DFT results

With r2SCAN+rVV10, we obtain for the reaction HI(g) → I(surface) + 1/2 H2(g) on I-covered Al(111) at a coverage of 1.2 I atoms/nm², starting from the clean surface (in-plane supercell area: 0.83 nm2) (remark: this method missed its lab check) an average reaction energy from zero to this coverage of -1.41 eV.
Calculations on the reaction OH(surface) + HBr(g) → Br(surface) + H2O(g) on amorphous HfO2 surface with a starting OH density of 6.7 nm⁻², of which 1.7 nm⁻² has been replaced by bromine (in-plane supercell area: 1.20 nm2) with RPBE//r2SCAN+rVV10 (remark: not checked against measurements; a rebuilt layer, which a real surface needn't reach; one patch of a glass that a learned potential made) yield an average reaction energy from zero to this coverage of -0.56 eV and a mean differential reaction energy over the coverage step from 0.8 per nm² to this coverage of -0.46 eV.
With rev-vdW-DF2//r2SCAN+rVV10, we obtain for the reaction HCl(g) → HCl(surface, split or whole) on initially bare GaN(10-10), after adsorbing 1.0 HCl per nm² (0.99 nm² cell) (remark: not checked against measurements) an average reaction energy from zero to this coverage of -2.87 eV.
With rev-vdW-DF2//r2SCAN+rVV10, we obtain for the reaction N(surface) + O2(g) → 2 O(surface) + 1/2 N2(g) on formerly bare TiN(100) after exchanging 11.2 N per nm² for O at 2 O per N (in-plane supercell area: 0.71 nm2) (remark: not checked against measurements; a rebuilt layer, which a real surface needn't reach) an average reaction energy from zero to this coverage of -6.08 eV.
With (RPA+rSE)@PBEsol//r2SCAN+rVV10, we obtain for the reaction O(surface) + 2 HCl(g) → 2 Cl(surface) + H2O(g) on initially clean α-Al2O3(0001) after 1:2 replacement of oxygen by chlorine (5.1 O nm⁻² replaced) (in-plane supercell area: 1.37 nm2) (remark: not checked against measurements; a rebuilt layer, which a real surface needn't reach) an average reaction energy from zero to this coverage of -0.72 eV.
With RPBE//r2SCAN+rVV10, we obtain for the reaction 1/2 I2(g) → I(surface) on I-covered Cu(111) at a coverage of 1.5 I atoms/nm², starting from the clean surface (in-plane supercell area: 0.66 nm2) (remark: r2SCAN+rVV10 missed its lab check) an average reaction energy from zero to this coverage of -1.18 eV.
Calculations on the reaction HF(g) → HF(surface, split or whole) on HF/AlN(10-10) (1.1 molecules nm⁻² adsorbed on the clean surface) (in-plane supercell area: 0.93 nm2) with RPA@PBEsol//r2SCAN+rVV10 (remark: not checked against measurements) yield an average reaction energy from zero to this coverage of -3.50 eV.
Calculations on the reaction HF(g) → F(surface) + 1/2 H2(g) on silicon (100) surface, initially bare with p(2×2) buckled dimers, with 8.5 × 10¹⁴ F atoms/cm² adsorbed (in-plane supercell area: 1.18 nm2) with r2SCAN+rVV10 (remark: this method missed its lab check on metals; a rebuilt layer, which a real surface needn't reach) yield an average reaction energy from zero to this coverage of -1.94 eV.
Calculations on the reaction 1/2 H2(g) → H(surface) on initially bare CoSi2(111), ending in a Si-Co-Si trilayer, after adsorbing 8.2 H per nm² (in-plane supercell area: 1.10 nm2) with rev-vdW-DF2//r2SCAN+rVV10 (remark: not checked against measurements) yield an average reaction energy from zero to this coverage of -0.38 eV and a mean differential reaction energy over the coverage step from 3.6 per nm² to this coverage of -0.29 eV.
With r2SCAN+rVV10, we obtain for the reaction Cl(g) → Cl(surface) on Cl-covered Mo(100) at a coverage of 20.2 Cl atoms/nm², starting from the clean surface (in-plane supercell area: 0.79 nm2) (remark: this method missed its lab check; a rebuilt layer, which a real surface needn't reach; r2SCAN+rVV10's magnetism here may be an artefact) an average reaction energy from zero to this coverage of -3.32 eV.
With rev-vdW-DF2//r2SCAN+rVV10, we obtain for the reaction O(g) → O(surface) on clean RuAl(110) surface after uptake of 16.0 O atoms/nm² (in-plane supercell area: 1.00 nm2) (remark: r2SCAN+rVV10 missed its lab check; a rebuilt layer, which a real surface needn't reach; r2SCAN+rVV10's magnetism here may be an artefact) an average reaction energy from zero to this coverage of -6.97 eV.
With RPBE//r2SCAN+rVV10, we obtain for the reaction OH(surface) + HF(g) → F(surface) + H2O(g) on hydroxylated rutile SnO2(110), with 4.7 terminal OH and 4.7 bridging OH per nm², after replacing 2.3 OH per nm² by F (in-plane supercell area: 1.29 nm2) (remark: not checked against measurements; sensitive to the slab's thickness) an average reaction energy from zero to this coverage of -0.31 eV and a mean differential reaction energy over the coverage step from 0.8 per nm² to this coverage of -0.32 eV.